| Compound | Case | Theory | Remark | Result |
|---|---|---|---|---|
| amorphous multicomponent oxide with In, Ga and Zn cations in a mole ratio of 2:1:3 | Zn atom (bonded to 4 O; 3.46 Å from the defect) at an O vacancy holding one H (charge +1; as H on metal; the missing O was bonded to 2 In and 2 Zn; nearest metals Zn at 1.8 Å, In at 2.0 Å, In at 2.5 Å, Zn at 2.7 Å and In at 3.5 Å) | DFT-r2SCAN | such values missed their lab check; a learned potential made the glass | nuclear quadrupole coupling constant C_Q of ⁶⁷Zn -15.4 MHz; quadrupolar asymmetry 0.41 |
| the reaction Ni(Me-amd)2* + H* → Ni(Me-amd)* + HMe-amd* on Al-terminated Ni2Al3(10-11) | HMe-amd: N,N'-dimethylacetamidine, Me-amd: N,N'-dimethylacetamidinate | RPBE//rev-vdW-DF2 | this method puts whole depositions too far uphill | reaction energy with each species adsorbed separately -0.69 eV |
| an O vacancy near the interface of Hf0.5Zr0.5O2/SiO2 on Si(001) | 0.1 Å into the amorphous Hf0.5Zr0.5O2 from interface 2, the first interface of SiO2 with Hf0.5Zr0.5O2 | HISS | one site in one model; one charge is only metastable; the glass itself may hold the carrier; the same calculation in HSE06 missed its lab check | energy of the 0/-1 charge transition level above the valence-band maximum of silicon 1.52 eV |
| H/Si(100)-(2×1) at 1 ML coverage (one H on each dimerized Si) | band of the bend of SiH bonded to three Si (4 modes per cell) at the reacting site before the step Si-H* + SiMe3Cl → Si-SiMe3* + HCl, 1.2 nm² surface cell | r2SCAN+rVV10 | not checked against measurements | surface-normal component of the infrared intensity per cell 0.5 km/mol |
| CCHCHCHCC adsorbed on the Al/Ru-terminated RuAl(110) surface | - | rev-vdW-DF2 | - | net QTAIM charge on the adsorbate -1.31 e; adsorption-induced work function change at a coverage of one adsorbate per 1.01 nm² -0.50 eV; highest harmonic vibrational frequency of the adsorbate 3088 cm⁻¹ |
| bulk BAs (F-43m) in which Mg substitutes for 3.12% of the B (N_Mg = 1.1×10²¹ cm⁻³) | neutral dopants in a periodic supercell, undoped r2SCAN lattice parameters | DFT-r2SCAN | not checked against measurements | change in the Fermi level's distance below the VBM on including SOC (rigid bands of the undoped host holding as many holes) 0.064 eV |
| gaseous Hf(NHMe)4 | name: tetrakis(methylamido)hafnium | binary-encounter-Bethe (BEB) theory on G0W0 levels//ωB97X-D3(BJ) | not checked against measurements | maximum total electron-impact ionization cross section 29.0 Å²; energy of the electron-impact ionisation cross-section maximum 72 eV |
| bare Ge(100) in the p(2×2) buckled-dimer reconstruction | surface Ge atom (bonded to 3 Ge, and to N of the adsorbate; 0.5 Å below the adsorbate-free surface's top heavy atom) beside the adsorbed product of the step NH3 → NH2* + H* (NH3 dissociates at a bond to H), coverage 0.78 × 10¹⁴ cm⁻² | r2SCAN ΔSCF on r2SCAN+rVV10 geometries | a 3p hole stands in for the 3d one; the product may have lower forms | Ge 3d5/2 BE (vs. E_vac of the adsorbate-free surface, one-point calibration to experiment) 34.05 eV; Ge 3d5/2 binding energy shift relative to the substrate peak 0.25 eV; initial-state part of BE(Ge 3d5/2) − BE(substrate Ge 3d5/2) -0.02 eV; relaxation contribution to the Ge 3d5/2 chemical shift with respect to the substrate peak 0.27 eV |